Calculated properties

| Crystal | Space group | System | Functional | Remark | Result |
|---|---|---|---|---|---|
| gaseous MgF | - | name: magnesium monofluoride | binary-encounter-Bethe (BEB) theory on G0W0 levels//ωB97X-D3(BJ) | not checked against measurements | electron energy at the peak of the ionization cross section 66 eV |
| gaseous SiF3(dmp) | - | name: (3-dimethylaminopropyl)trifluorosilane | G0W0@ωB97X-D3(BJ)//ωB97X-D3(BJ) | - | binding energy of occupied level 13 (counted from the highest, with levels of like energy grouped) 15.4 eV; binding energy of occupied level 14 (counted from the highest, with levels of like energy grouped) 15.8 eV; binding energy of occupied level 15 (counted from the highest, with levels of like energy grouped) 16.0 eV; binding energy of occupied level 16 (counted from the highest, with levels of like energy grouped) 16.2 eV; binding energy of occupied level 17 (counted from the highest, with levels of like energy grouped) 16.6 eV; binding energy of occupied level 18 (counted from the highest, with levels of like energy grouped) 16.9 eV |
| Nb₂N | P3̄1m, no. 162 | Ga in solid solution, chemical potentials bounded by the elemental phases or spontaneous vacancy formation, competing compounds not considered | DFT-r2SCAN | not checked against measurements | equilibrium activation energy of diffusion as an interstitial, from its most stable site (Nb-rich) 3.86 eV; equilibrium activation energy of diffusion as an interstitial, from its most stable site (N-rich) 5.44 eV |
| wurtzite AlN | P6₃mc, no. 186 | defect pair of an oxygen dopant on a nitrogen site and an oxygen dopant on a nitrogen site, charge +1, spin 1/2, about Cs symmetry, nucleus: N with 4 Al at 1.88 to 1.89 Å, 1.88 Å from the atom with the most spin | r²SCAN on HSE06 geometries | this charge is never the stable one | quadrupole coupling eQVzz/h of ¹⁴N -0.39 MHz; net spin on the atom (in its Voronoi cell) 0.051 electrons |
| 4H-SiC | P63mc | Al on Si's site next to F on C's site, 4H polytype, charge +1, spin 1/2, on the hexagonal site of Si and the quasi-cubic site of C, about Cs symmetry | DFT-HSE06 | this charge is never the stable one | net spin on all the Al atoms 0.02 electrons; net spin on all the C atoms 0.20 electrons; net spin on all the F atoms 0.12 electrons; net spin on all the Si atoms 0.65 electrons |
| reaction intermediate for cleavage of the Hf–O bond in Hf(OH)₃-OHf(OH)₃ (HfO₂ cluster model) by HF in aqueous solution | - | 2 further explicit waters, etchant at 1 mol/L, a path on which the metal first binds the new group; at this point: with the bond whole and a new group other than water on the metal | ωB97M-V/SMD//B3LYP-D4 | - | Hf-O Wiberg bond order (bond to the leaving group) 0.49; intrinsic atomic orbital charge on the central Hf 1.77 e; intrinsic atomic orbital charge on the leaving O -0.82 e; Hf-F Wiberg bond order (new bond) 0.65 |
| reaction SiH₃CH₃* → SiH₂CH₃* + H* on Ni-terminated δ-Ni₂Si(100) (axes b < a < c) precovered with 2.9 CH₂CHCH₂ per nm² | - | surface cell area 1.05 nm² | harmonic transition-state theory on optB88-vdW//rev-vdW-DF2 | the same calculation in rev-vdW-DF2 missed its lab check on clean surfaces' barriers; the layer rearranges into a higher form than its reference, and a lower one may exist | log10 of the forward rate constant in s⁻¹ (200 °C) 13.0; log10 of the forward rate constant in s⁻¹ (300 °C) 13.0; log10 of the forward rate constant in s⁻¹ (400 °C) 13.0; log10 of the backward rate constant in s⁻¹ (300 °C, per site at unit coverages) 12.5; log10 of the reaction probability per collision from the gas (300 °C, if the layer doesn't block it) 0.0 |
| TiO₂-terminated (001) surface of tetragonal SrTiO₃, bare before adsorbing 5.0 HF per nm² | - | removal of one surface atom as TiF4(g), 1.21 nm² surface cell | RPBE//r²SCAN+rVV10 | not checked against measurements; a rebuilt layer, which a real surface needn't reach; an upper bound | removal energy (at the easiest site found, with any ligands taken from the surface) 3.39 eV |
| oxygen-vacancy–nitrogen complex near the interface of m-HfO₂(001) grown on a-SiO₂ | - | defect depth 0.8 Å from interface 2, host m-HfO₂ | HISS | one site in one model; not checked against measurements | binding energy (positive if bound) relative to a free N atom (charge +1 before and after) 3.84 eV; binding energy (positive if bound) relative to a free N atom (charge 0 before and after) 5.63 eV; binding energy (positive if bound) relative to a free N atom (charge -1 before and after) 8.49 eV; binding energy (positive if bound) relative to a free N atom (Fermi level at the CBM of monoclinic HfO2) 8.49 eV |
| amorphous Ga-Zn-O with Ga:Zn = 2:1 | - | O atom (bonded to 2 Ga and 3 Zn at 1.93 to 2.30 Å), non-defective cell, melt-quench realization 8 | r²SCAN with semicore states | such values missed their lab check; a learned potential made the glass | quadrupole coupling C_Q of ¹⁷O 1.89 MHz |
| Pt diffusion along the coincidence interface of Cu(111) with β-Si₃N₄(0001) | - | 9:1 supercell match, relative rotation 0°, with the strain (-0.3% and -0.3%) applied to Si₃N₄ | DFT-r2SCAN | this method missed its lab check; an idealized interface | energy of the substitutional Pt above the most stable state of Pt there 0.00 eV; energy of the pair of substitutional Pt and a vacancy on Cu sites above the most stable state of Pt there 0.70 eV; energy of the Pt interstitial or interstitialcy above the most stable state of Pt there 0.50 eV |
| dissociation of adsorbed CH₃CH₂OH into adsorbed CH₃CH₂O and H on C₆H₆-precovered Mo(110) (1.7 C₆H₆ per nm²) | - | surface cell area 1.75 nm² | RPBE//rev-vdW-DF2 | - | reverse activation barrier from the separately adsorbed products 1.55 eV |
| β-Si₃N₄ | - | defect pair of a silicon antisite on the nitrogen site and a silicon antisite on the nitrogen site, S = 1/2 center of charge -1 and roughly C1 symmetry, on one N site coordinated by 3 Si at 1.73 Å on average and another by 3 Si at 1.73 Å on average | DD-PBE0 on HSE06 geometries | this charge is never the stable one | net spin on all the N atoms 0.39 electrons; net spin on all the Si atoms 0.61 electrons |
| monoclinic ZrO₂ | - | defect pair of a scandium dopant on a zirconium site and interstitial hydrogen, defect charge +1, electron spin 1/2, point symmetry ~C1 | DFT-HSE06 | a lower, rearranged state exists | net spin on all the H atoms 0.00 electrons; net spin on all the O atoms 1.04 electrons; net spin on all the Sc atoms -0.01 electrons; net spin on all the Zr atoms -0.03 electrons |
| amorphous In-Ga-O with In:Ga = 1:1 | - | O atom (bonded to 1 In and 2 Ga at 1.88 to 2.16 Å), non-defective cell, melt-quench realization 5 | LAK on r²SCAN geometries | such values missed their lab check; a learned potential made the glass | quadrupole coupling C_Q of ¹⁷O 5.03 MHz |
| Si₀.₅Ge₀.₅(100)(2×1) surface with one hydrogen atom bonded to each end of every dimer | - | W atom (in F5W; bonded to 5 F, and to Si of the surface) of the adsorbed product of the step Si-H* + WF6 → Si-WF5* + HF, adsorbed at an areal density of 0.82/nm² | r²SCAN on r²SCAN+rVV10 geometries | one random arrangement of the alloy; the product may have lower forms; less sure, as electrons probably drifted into a level that the hole pulls down | Bader charge of W (with the core hole, counting its charge) 2.33 e; adsorbate's gain of Bader electrons with the core hole (which overstates the charge transfer) 0.96 |